Simulation summary

1. beta-silicon carbide, point defect Mg_Si, 3C polytype, charge -1, spin 1/2, about C3v symmetry, nucleus: Si with 4 C at 1.86 to 1.89 Å, 1.86 Å from the atom with the most spin, mean of 3 alike: PBEsol on HSE06 geometries local spin population from Voronoi analysis 0.008 electrons
2. monoclinic HfO2 (P21/c), W on Hf's site next to Y on Hf's site, charge 0, spin 1/2, about C1 symmetry, nucleus: Hf with 7 O at 2.04 to 2.33 Å, 3.42 Å from the atom with the most spin: HSE06 hybrid DFT local spin population from Voronoi analysis 0.007 electrons, N_d↑ − N_d↓ in the atom's PAW sphere 0.007 electrons
3. silicon (Si), Se_Si–O_i complex, charge +1, spin 1/2, about Cs symmetry, nucleus: Si with 4 Si at 2.35 to 2.36 Å, 3.7 Å from the atom with the most spin, mean of 2 alike: PBEsol on HSE06 geometries (remark: probably depends on the cell's size) local spin population from Voronoi analysis 0.013 electrons
4. monoclinic zirconium dioxide (P21/c), point defect Os_Zr, charge 0, spin 1, about C1 symmetry, nucleus: Zr with 7 O at 2.06 to 2.33 Å, 3.36 Å from the atom with the most spin: r2SCAN on HSE06 geometries local spin population from Voronoi analysis 0.002 electrons